[DFT-PBEsol] PdVTi₂ (space group No. 131): formation energy = -0.3 eV/atom
[DFT-r2SCAN] Co₅Hf (space group No. 65) (remark: without LO-TO splitting): highest zone-center phonon frequency = 277 cm-1
[rev-vdW-DF2] Cd5ZnS4Te2 (space group Cm) (remark: doubtful: the gap is so narrow that the bands may be inverted): mean electron effective mass = 0.07 m_e
[DFT-HSE06] SnSe2 (space group R-3m): theoretical smallest direct gap = 1.272 eV; vs observed: SnSe2 (CdI2 type, P-3m1): smallest direct gap = 1.62 eV (single crystal, 300 K, forbidden direct transitions, optical absorption edge)
[DFT-HSE06] Al₃AgY₄ (space group No. 139): theoretical band gap = 0.0 eV
[DFT-r2SCAN] AgInSe2 (space group P3m1) (remark: doubtful): mean Fermi velocity = 2.798 10⁵ m/s
[MS2] Ga₂CdHf (space group No. 123): density of states within about 0.2 eV of the Fermi level = 0.327 states/eV per atom, mean Fermi velocity = 7.697 10⁵ m/s
[DFT-r2SCAN] InSbO₃ (space group No. 160), under an applied pressure of 4.5 GPa (remark: doubtful: two programs disagree under PBEsol): birefringence (extraordinary less ordinary index) = -0.081
[MACE-MPA-0 (machine-learned potential)] W₃Mo₂Ta (space group No. 123): shear modulus (Hill average) = 131.1 GPa, Young's modulus (Hill average) = 348.7 GPa, elastic constant C11 = 558.0 GPa, elastic constant C12 = 233.1 GPa, elastic constant C13 = 232.3 GPa, elastic constant C33 = 570.6 GPa
[DFT-PBEsol] Ga₂LiRbS₄ (space group No. 82), +1% equibiaxial strain in (100): theoretical smallest direct gap = 2.344 eV
[DFT-PBEsol] SiCO₄ (space group No. 1): transverse speed of sound in a polycrystal = 3.995 km/s, elastic Debye temperature = 579.5 K
[GFN1-xTB (tight binding)] Al₂In₂As₃Sb (space group No. 160): volume = 25 Å³/atom